Simulation summary

Formula  Symmetry  Case  Theory  Remark  Result
atomic I adsorbate on the NiAl(100) surface with Al termination  -  -  detailed balance with unit sticking on rev-vdW-DF2  this method missed its lab check on binding energies  log10 of the desorption rate constant in s⁻¹ (200 °C) -21.3; log10 of the desorption rate constant in s⁻¹ (300 °C) -15.2; log10 of the desorption rate constant in s⁻¹ (400 °C) -10.9
4H-SiC  -  Na interstitial (Naᵢ), 4H polytype, charge +1  r2SCAN + T-matrix  not checked against measurements; the defect's scattering is probably a little low; a charged defect's resonance can depend on the cell's size  lowest resonant phonon-scattering frequency (sharp or broad, from the scattering phase shifts) 9.9 THz
NH2NH adsorbed on Rh(211) precovered with 2.8 CH2CHCH2 per nm²  -  1.07 nm² cell  rev-vdW-DF2  the layer rearranges into a higher form than its reference, and a lower one may exist  net Bader charge on the adsorbate -0.22 e; work function change on adsorption -0.54 eV; highest harmonic wavenumber of the adsorbate 3350 cm-1
monoclinic HfO2  P21/c  W on Hf's site next to a vacancy of O, on the O site with 4 Hf neighbours at a mean 2.20 Å, net spin 1 μB at charge +1 and 2 μB at charge 0  HISS  this method missed its lab check  transition level above valence band (+1/0) 4.24 eV; transition level below conduction band (+1/0) 2.33 eV
Mg3CdTe4  P-43m  F on Te's site, an ordered alloy  G₀W₀@r2SCAN + r2SCAN+rVV10 relaxation energies  spin-orbit coupling matters here, and is left out; the host's gap may be too narrow; not converged with the cell's size; not checked against measurements  transition level above valence band (+1/-1) 2.19 eV
α-quartz SiO2  P3221  Hf on Si's site next to Mg on Si's site, charge -1, spin 1/2, about C1 symmetry, nucleus: Si with 4 O at 1.61 to 1.65 Å, 4.15 Å from the atom with the most spin  DD-PBE0 on HSE06 geometries  HSE06, which gave the structure, may spread the hole too far; the isotropic part lacks core polarization  isotropic ²⁹Si hyperfine coupling a 0.83 MHz; axial ²⁹Si hyperfine coupling b (A∥ = a + 2b) -0.20 MHz
entrance-channel complex of the gas-phase In(CH₃)₃ + PH₃ → In(CH₃)₂(PH₂) + CH₄ protolysis  -  singlet  PBE0-D3(BJ)//ωB97X-D3(BJ)  not checked against measurements  enthalpy at 298 K relative to the separated reactants -31.1 kJ/mol
a Si dangling bond (backed by two Ge and one Si) near the interface of HfO2/SiO2 on Si0.75Ge0.25(001) strained to Si  -  0.6 Å into the Si0.75Ge0.25 from interface 4, the lower (001) face of Si0.75Ge0.25 against SiO2, total charge 0, reaction: Si-H + H2O → Si-OH + H2  HISS  one path at one site in one model; not checked against measurements  forward barrier 1.82 eV; reverse barrier 1.94 eV; reaction energy (final less initial state) -0.12 eV
gas-phase protolysis Ni(acac)2 + (CH3)3CNH2 → Ni((CH3)3CNH)(acac) + Hacac  -  Hacac: acetylacetone (enol), acac: acetylacetonate  ωB97X-D3(BJ)  a ground state's spin is unsure  Ni-O distance (reacting bond in the first reactant) 1.93 Å; Ni-O Mayer bond order (reacting bond in the first reactant) 1.03; Hirshfeld charge on the Ni in the first reactant 0.42 e
amorphous GeSe2  -  reaction Ge-Se + H2O → Ge-OH + H-Se of one molecule with one Ge-Se bond, lowest found in a search over such bonds  PBE0-D3(BJ) on r2SCAN+rVV10 geometries  barely checked against measurements; a learned potential made the glass; probably about 0.2 eV too low, to judge by coupled cluster on molecules  transition-state energy (relative to the free gas and the empty glass) 0.40 eV
interstitial F at the coincidence interface of C54 TiSi2(001) with N-terminated wurtzite AlN(000-1)  -  one solute atom per 0.79 nm², matched at 4:9 surface cells, rotated by 0.1°, AlN strained by 2.5% and 1.9%, with a the shortest axis and c the longest  r²SCAN  not checked against measurements; an idealized interface, with no sites tried inside the AlN; the fracture surfaces are metastable; a lower, rearranged form on a fracture surface isn't counted; the conductor would break within itself first; includes a transfer of charge that parted faces wouldn't have  free-surface segregation energy from an interstitial site in bulk TiSi2 (negative if bound) (solute on the AlN fracture surface) -2.28 eV
HCOOH* → HCO* + OH* on the Mo(321) surface with 2.4 (Cp) nm⁻² preadsorbed  -  1.67 nm² cell  RPBE//rev-vdW-DF2  not checked against measurements; the layer rearranges into a lower form than its reference; the layer has a lower arrangement that the search missed  reaction energy (each species adsorbed separately) -1.77 eV
Ni dopant at the coincident-lattice interphase boundary between Rh(111) and body-centred cubic Ta(110)  -  one solute atom per 0.75 nm², matched at 6:5 surface cells, rotated by 19.5°, Ta strained by -0.4% and -2.4%  r²SCAN  not checked against measurements; an idealized interface, with no sites tried inside the Ta; the host has moments that may be an artifact; the conductor would break within itself first  free-surface segregation energy from a substitutional site in bulk Rh (negative if bound) (solute on the Ta fracture surface) -0.36 eV
W on the Co site at the Σ3 (112)[1-10] symmetric tilt GB in CaF₂-type CoSi₂  -  0.96 solute atoms per nm²  RPBE  not checked against measurements  segregation energy from the same sort of site in bulk CoSi2 (negative if bound) (most stable site) -1.09 eV
Sb₂Te₃  -  Sb primary knock-on atom (PKA), tetradymite structure, bonded to 6 Te, 140-atom cell at 0 K, at r2SCAN+rVV10's lattice, kicked about 3° off [10-10], 42° from pointing at a bonded neighbour, on a line that passes 2.1 Å from the Te atom 2.4 Å ahead, one trajectory after a recoil of 9.95 eV  r2SCAN molecular dynamics  -  distance of the struck atom from its site (at 77.86 fs) 2.39 Å; distance of the struck atom from its site (at 119.68 fs) 3.05 Å; distance of the struck atom from its site (at 170.38 fs) 3.15 Å; distance of the struck atom from its site (at 260.38 fs) 3.29 Å; distance of the struck atom from its site (at 387.88 fs) 3.63 Å; distance of the struck atom from its site (at 575.38 fs) 2.98 Å
amorphous In-Zn oxide (In:Zn = 2:1)  -  O atom (neighbours In at 2.03 Å (which has 5 O), In at 2.15 Å (6 O), In at 2.18 Å (6 O)), defect-free, quenched sample 5, 1 eV broadening, energy scale calibrated to ZnO's measured peak  LAK with a full core hole on r2SCAN geometries  not checked against measurements; a learned potential made the glass  peak cross-section of the O K-edge absorption (1st of 4 peaks) 0.93 Mb; peak cross-section of the O K-edge absorption (2nd of 4 peaks) 0.69 Mb; peak cross-section of the O K-edge absorption (3rd of 4 peaks) 0.59 Mb; peak cross-section of the O K-edge absorption (4th of 4 peaks) 0.49 Mb
vacant O site near the boundary between non-crystalline Y₂O₃ and non-crystalline SiO₂  -  3.0 Å into the amorphous SiO2 from interface 1, at a site bonded to 2 Si  HISS  one site in one model; a metastable level in HSE06; the same calculation in HSE06 missed its lab check  transition level above valence band of amorphous Y2O3 (+1/0) 1.00 eV
perovskite CaTiO3 with 1 Bi for Ca and 1 Sc for Ti in 8 formula units  -  one quasi-random cell, stress-free, space group P1, pseudocubic axes a ≤ b ≤ c, single domain at 0 K and fixed strain  LDA  the same calculation in r2SCAN+rVV10 missed its lab check; the perovskite cell's tilts and polarity may come from its cation order; functionals disagree on how polar it is; seems to include a switch that may be irreversible; the cell is polar, so this may be a frozen ferroelectric's response; r2SCAN+rVV10 overestimates undoped CaTiO3's permittivity  permittivity between fields of ±1 MV/cm (along c) 139; polarization induced by 1 MV/cm (along c, in the stiffer sense) 9.08 μC/cm²; energy density stored at 1 MV/cm (along c, in the stiffer sense) 4.22 J/cm³; polarization induced by 1 MV/cm (along c, in the softer sense) 15.37 μC/cm²; energy density stored at 1 MV/cm (along c, in the softer sense) 5.19 J/cm³
borosilicate glass with four B to 15 Si (modelled as Si30B8O72)  -  reaction Si-O + NH3 → Si-NH2 + H-O of one molecule with one Si-O bond, at one 1.62 Å bond picked for a low transition state, with the attacked Si bonded to 4 O, and the leaving O to 1 B and 1 Si at an angle of 126° to the bond  rev-vdW-DF2 on r2SCAN+rVV10 geometries  the same calculation in r2SCAN+rVV10 missed its lab check on reaction energies; the glass is a bond-switching model; other bonds change too  reaction energy (from the free gas and the empty glass, negative if favourable) 0.26 eV
HfZrO₄ (hafnium zirconium oxide)  Pc, #7  W-La pair (W_Hf–La_Zr), polar orthorhombic phase, Hf and Zr in alternate (001) planes, charge -2, spin 3/2, about C1 symmetry, nucleus: Zr with 7 O at 2.05 to 2.25 Å, 3.38 Å from the atom with the most spin  r2SCAN on HSE06 geometries  not checked against measurements  quadrupole coupling eQVzz/h of ⁹¹Zr -16.1 MHz
CH₄* dissociation to CH₃* + H* on the Ni/Si termination of NiSi(111), CH₃-precovered at 5.2 nm⁻²  -  1.16 nm² cell  RPBE//rev-vdW-DF2  not checked against measurements  reaction energy (each species adsorbed separately) 1.40 eV
gas-phase ligand exchange between SnH₃(CH₃) and BH₃ to form SnH₄ and BH₂CH₃  -  -  ωB97X-D3(BJ)  -  B-C distance (new bond in the second product) 1.56 Å; B-C Mayer bond order (new bond in the second product) 1.16; Hirshfeld charge on the B in the second product 0.18 e
2H-decorated Si vacancy near the Si₃N₄/Si(001) interface  -  1.2 Å into the Si from interface 1  r²SCAN  one site in one model; includes a wider rearrangement of the stack; the carrier is trapped on other atoms nearby; not checked against measurements  binding energy (positive if bound) relative to 2 separate atoms of interstitial H 8.5 Å into the Si (Fermi level at mid-gap of Si) 4.36 eV; binding energy (positive if bound) relative to 2 separate atoms of interstitial H 8.5 Å into the Si (Fermi level at the CBM of Si) 4.18 eV
p(2×2)-O on Ru(0001) at a quarter monolayer in hcp hollows  -  band of the symmetric Ti-O stretch of O bonded to three Ru and Ti (mixed with the Ru-O stretch of O bonded to three Ru and Ti; one mode per cell) at the reacting site after the step Ti(NMe2)4 → Ti(NMe2)3* + NMe2*, 1.0 nm² cell  r2SCAN+rVV10  not checked against measurements; the product may have lower forms  infrared intensity (per cell, field normal to the surface) 30 km/mol